DFT results

Q: What does ωB97M-V//r2SCAN+rVV10 give for MoO2Cl2 adsorbed on H-terminated Si(111), with one H on each top Si atom (molecular adsorption, coverage 0.87 nm⁻²) (remark: not checked against measurements; at best metastable, as a reacted form is lower in r2SCAN+rVV10)?
A: The adsorption energy (negative if bound) is -0.35 eV.

Task: estimate the rev-vdW-DF2 result for NH2 adsorbed on the bare (111) facet of Ni (molecular adsorption, coverage 1.20 nm⁻²) (remark: the same calculation in r2SCAN+rVV10 missed its lab check).
Answer: adsorption energy (negative if bound) -3.01 eV

Q: What does RPBE//rev-vdW-DF2 give for IrF6/IrAl(110) with mixed Al/Ir termination (remark: the same calculation in rev-vdW-DF2 missed its lab check; the surface itself rearranges; some starts fell apart, so it may be short-lived)?
A: The adsorption energy E_ads (negative = bound) is -2.59 eV and the ΔEf (vs. Ir(s), HF(g), H2(g)) is 3.37 eV.

Task: estimate the RPBE-D3//r2SCAN+rVV10 result for ClF3(ads) on bare α-phase Al2O3(0001) (molecular adsorption, coverage 0.73 nm⁻²) (remark: not checked against measurements; at best metastable, as a reacted form is lower in r2SCAN+rVV10).
Answer: adsorption energy (negative if bound) -0.94 eV

Task: estimate the optB88-vdW//rev-vdW-DF2 result for CH3CHNCH3 adsorbed on Ni/Si-terminated NiSi(111) (remark: the same calculation in rev-vdW-DF2 missed its lab check).
Answer: adsorption energy E_ads (negative = bound) -2.23 eV and formation energy E_f with respect to gaseous CH4, NH3 and H2 1.18 eV

Q: What does r2SCAN+rVV10//rev-vdW-DF2 give for AlI adsorbed on the mixed aluminum/nickel-terminated (110) face of NiAl already covered with 7.5 chlorine atoms per square nanometer (surface cell area 0.94 nm²) (remark: the same calculation in rev-vdW-DF2 missed its lab check on clean surfaces)?
A: The adsorption energy E_ads (negative = bound) is -3.50 eV and the change in adsorption energy relative to the clean surface (positive = weaker binding) is -0.55 eV.

Task: estimate the optB88-vdW//rev-vdW-DF2 result for HF adsorbed on the Si-terminated (112) surface of tetragonal MoSi2 (remark: the same calculation in rev-vdW-DF2 missed its lab check).
Answer: adsorption energy E_ads (negative = bound) -0.28 eV

Q: What does RPBE//rev-vdW-DF2 give for atomic F adsorbed on Si-terminated TaSi2(10-12) (remark: the same calculation in rev-vdW-DF2 missed its lab check)?
A: The adsorption energy E_ads (negative = bound) is -4.71 eV and the formation energy relative to HF(g) and H2(g) is -1.03 eV.

Task: estimate the optB88-vdW//rev-vdW-DF2 result for CH2NH on Si-terminated MnP-type RhSi(011), axes b < a < c (remark: the same calculation in rev-vdW-DF2 missed its lab check).
Answer: adsorption energy E_ads (negative = bound) -1.48 eV and formation energy E_f with respect to gaseous CH4, NH3 and H2 0.87 eV

Q: What does r2SCAN+rVV10//rev-vdW-DF2 give for Al(Me-amd)(CH3)2 adsorbed on Al-terminated RuAl(100) (Me-amd: N,N'-dimethylacetamidinate) (remark: the same calculation in rev-vdW-DF2 missed its lab check)?
A: The adsorption energy E_ads (negative = bound) is -1.91 eV and the energy of formation from Al(s), CH4(g), NH3(g) and H2(g) is 3.35 eV.

Task: estimate the r2SCAN+rVV10 result for COS adsorbed on bare C54-TiSi2(001) (coverage 0.64 per nm², intact) (remark: not checked against measurements; partly dissociated, with a bond stretched by over 18%; the thin slab distorts; the surface is metastable, as it has a lower form).
Answer: adsorption energy (negative if bound) -2.56 eV

Q: What does ωB97M-V//r2SCAN+rVV10 give for ZrCl4 adsorbed on the hydroxylated anatase TiO2 (001) surface (4.7 terminal OH nm⁻²) (molecular adsorption, coverage 0.78 nm⁻²) (remark: not checked against measurements; the real surface's reconstruction is left out)?
A: The adsorption energy (negative if bound) is -2.03 eV.

Task: estimate the ωB97M-V//r2SCAN+rVV10 result for BCl3 adsorbed on hydroxylated rutile SnO2(110), with 4.7 terminal OH and 4.7 bridging OH per nm² (coverage 0.78 per nm², intact) (remark: not checked against measurements; depends on the slab's thickness).
Answer: adsorption energy (negative if bound) -1.37 eV

Q: What does RPBE-D3//r2SCAN+rVV10 give for H2O2 adsorbed on bare monoclinic ZrO2(-111) (coverage 0.75 per nm², intact) (remark: at best metastable, as a reacted form is lower in r2SCAN+rVV10)?
A: The adsorption energy (negative if bound) is -1.12 eV.

Q: What does rev-vdW-DF2 give for surface-bound NH3 on silicon-terminated Mo5Si3(110) (remark: this method missed its lab check)?
A: The adsorption energy E_ads (negative = bound) is -0.92 eV.

Task: estimate the RPBE//rev-vdW-DF2 result for NiCp2 adsorbed on Ni-terminated δ-Ni2Si(100) (axes b < a < c) precovered with 6.4 CH3 per nm² (surface cell area 1.57 nm²) (remark: the same calculation in rev-vdW-DF2 missed its lab check on clean surfaces).
Answer: adsorption energy E_ads (negative = bound) 0.56 eV and change in adsorption energy relative to the clean surface (positive = weaker binding) 0.99 eV